HISS+SOC predicts that an ultrathin sheet of ordered W0.5Mo0.5S1.5Se0.5 (space group Pmc2_1) (1 layer) has a calculated minimum direct energy gap of 2.123 eV.
PBEsol predicts that a (001) film of Na2TiO3 (about 8 Å thick, with Li for the outermost Na) has a calculated minimum direct energy gap of 3.634 eV.
HSE06+D3(BJ) gives an ultrathin sheet of PtZrSe2Te2 (space group Cm) (2 layers) a calculated minimum direct energy gap of 0.902 eV.
HSE06 gives the (11-20) surface of HgP2 (space group P63/mmc) (4.9 Å film) a calculated minimum direct energy gap of 1.431 eV.
HSE06 predicts that the (010) BiSr4Br5 surface (space group C2/m) (9.2 Å film) has a calculated minimum direct energy gap of 1.479 eV.
r2SCAN+rVV10 gives an ultrathin sheet of HfIn2Se3 (space group P2_1/m) (2 layers) a calculated minimum direct energy gap of 0.558 eV.
MS1 predicts that the (11-20) ordered Rb0.5Na0.5PbAs surface (space group P3m1) (4.3 Å film) has a calculated minimum direct energy gap of 1.038 eV.
PBEsol gives the (110) SnTi2Ca2O8 surface (space group C2/m) (10.5 Å film) a calculated minimum direct energy gap of 3.034 eV.